Simulation summary

Crystal, Space group, System, Theory, Remark, Result
Sc4Ni6SiGe, P-3m1, +1.6% uniaxial strain along [11-20], DFT-LDA, -, DOS near E_F (about ±0.4 eV) 0.646 states/eV per atom
BiZnCaSb, I4/mmm, cell parameters taken from SrZnBiSb, PET-OMat-S (machine-learned potential), -, Voigt–Reuss–Hill shear modulus 8.11 GPa; VRH Young's modulus 21.18 GPa; elastic stiffness coefficient c11 51.32 GPa; elastic stiffness coefficient c12 29.94 GPa; elastic stiffness coefficient c13 11.60 GPa; elastic stiffness coefficient c33 11.66 GPa
TiS2O6, P-3m1, -, DFT-LDA, -, formation energy from the elements -2.08 eV/atom
SnSi4C, P3m1, (0001) in-plane biaxial strain of -2%, HSE, -, calculated energy gap 0.00 eV
Sn3HfS7Se, R3m, -2.4% biaxial (0001) strain at constant perpendicular cell length, SCAN, -, calculated minimum direct band gap 0.924 eV
Mo3Cr2Nb3, Immm, -, MACE-MPA-0 (machine-learned potential), -, bulk elastic modulus 259 GPa
CoZrLiSi, F-43m, cell parameters taken from LiZrIrSi, GGA-PBEsol, doubtful, m_e* 3.37 m_e
Mg2Zn3S4Se, I-4m2, -, GGA-PBEsol, doubtful, harmonic average of the effective mass of holes over crystal directions 0.464 m_e
CsYCdCl6, P312, on the lattice of CsScCdCl6, HSE, -, mean NN distance 2.718 Å; mean distance d_avg of the 6 nearest atoms from the Y site 2.629 Å
KNa4Br5, Immm, -, mBEEF, -, calculated minimum direct band gap 5.295 eV
GaPt2Fe, P4/mmm, -, DFT-LDA, -, elastic stiffness coefficient c12 208.6 GPa; elastic stiffness coefficient c13 189.9 GPa; elastic stiffness coefficient c33 326.6 GPa; elastic stiffness coefficient c44 79.00 GPa; largest single-site spin moment (m_max) 2.733 Bohr magnetons; orbital contribution to the magnetic moment of the most magnetic element 0.117 Bohr magnetons
Si2CN4, Aea2, (010) in-plane biaxial strain of -4.5%, HSE, doubtful, harmonic average of the effective mass of holes over crystal directions 1.852 m_e
Y4Ag4Se3STe4, Pm, -, SG4, doubtful: it includes the strain energy of another functional's geometry, formation energy from the elements -1.04 eV/atom
TaTlO4, P2/c, -, GGA-PBEsol, -, formation energy from the elements -2.03 eV/atom
ZrTe, P-6m2, -, r²SCAN, -, formation energy from the elements -1.04 eV/atom
Ga2In2PSb3, P3m1, (0001) in-plane biaxial strain of -0.8%, r²SCAN, -, "E(ε) − E(0) 1.379 meV atom⁻¹; average in-plane normal stress (+ tensile, − compressive) -0.892 GPa"